Simulation summary

CaBi2F8, (100)-oriented film, approximately 8 Å thick, indexed in the unit cell of the ordered structure | HSE06 | electron affinity: 3.58 eV